At the r²SCAN+rVV10 level, triclinic BiTaSe4 (P-1, No. 2) shows a net spin moment of 0.00 Bohr magnetons per atom.
At the r²SCAN+rVV10 level, trigonal BiNbSe4 (P3, No. 143) shows an average volume per atom of 26.5 Å³/atom.
At the r²SCAN+rVV10 level, Ru2SeS3 (R-3) shows a bulk modulus of 177 GPa.
According to r²SCAN, hexagonal Cr4ZnGaC2 (P6_3/mmc, No. 194) has a ΔH_f of -0.03 eV per atom.